A neutral Zn vacancy in MgZnO2 (P3m1) (under +2% of biaxial strain in the (0001) plane, 36-atom cell, from the pure elements) was studied in DFT-PBEsol, where its defect formation enthalpy ΔH_f equals 5.69 eV. Ca4SbAsSe (No. 156) was studied in DFT-PBEsol (remark: doubtful), where its ε(0) equals 14.2. A neutral O interstitial in NaLiTaNbO6 (R3) (40-atom cell, from the pure elements) was studied in optB88-vdW (remark: doubtful: it includes the strain energy of another functional's geometry), where its defect formation enthalpy ΔH_f equals 1.08 eV. Within PET-OMat-S (machine-learned potential), ordered Hf0.5Zr0.5N(11-20) surface (No. 187) (9.5 Å film) is found to have a specific surface energy of 1.93 J/m2. Within DFT-r2SCAN, neutral Zr on the Ti site (site 1 of 2) in Ti4Zr3N7 (No. 12) (42-atom cell) is found to have a density of electronic states g(E) within roughly 0.4 eV on either side of the Fermi level of 0.395 states/eV per atom. Within DFT-PBEsol, a neutral missing Si atom (site 1 of 2) in ordered Ba0.5Sr0.5Si2 (No. 10) (24-atom cell) is found to have an average outward relaxation of the first-neighbor shell around the defect of -0.241 angstrom and a maximum change in position of a host atom of 0.340 angstrom. Within HSEsol, substitutional Sb on the Zn site (site 1 of 3) in ordered ZnSe0.8Te0.2 (No. 119) (20% Sb) (remark: doubtful: the step to a band edge, which was taken from another method's bands, may not hold here) is found to have a calculated energy gap between occupied and unoccupied states of 0.000 eV. Within DFT-r2SCAN, GeSi3C3Sn(11-20) surface (No. 156) (8.3 Å film) is found to have a calculated lowest direct bandgap of 0.377 eV. A neutral missing S atom (site 5 of 8) in a sheet of NbIr2BiS8 (36-atom cell) was studied in DFT-PBEsol (remark: doubtful), where its electron affinity (EA) equals 5.61 eV. Sn substituting for Bi (site 2 of 2) in YScPt2Bi2 (P-4m2) (1 in 8) was studied in DFT-r2SCAN, where its a-axis lattice constant equals 4.655 angstrom, its c-axis lattice parameter equals 6.597 angstrom, its mean dopant–neighbour distance over the 4 closest atoms equals 2.750 angstrom and its ΔV_atom/V_atom equals -0.483 %. Cl substituting for O (next to 2 P) in ZrP2O7 (Pa-3) (1 in 28) was studied in SevenNet-0 (machine-learned potential), where its ΔE_sub equals 3.67 eV. Within PBE0, pyrite-type zinc diselenide is found to have a calculated widest band gap in the vicinity of the Fermi level of 2.364 eV and a calculated energy gap between occupied and unoccupied states of 2.364 eV.